Computed values

| Compound | Symmetry | System | Functional | Result |
|---|---|---|---|---|
| cubic Zn₂₇Se₂₆ | F-43m | - | r²SCAN | formation enthalpy -0.79 eV atom⁻¹ |
| monoclinic BaSiBO₄F | Cc | - | HSE | computed VBM–CBM gap 7.61 eV |
| L12 MgAg3 | Pm-3m | (221) surface | r²SCAN | surface energy γ 1.03 J/m² |
| orthorhombic W₂AlGeB₂ | Amm2 | - | GGA-PBEsol | cell volume per atom 11.5 Å3/atom |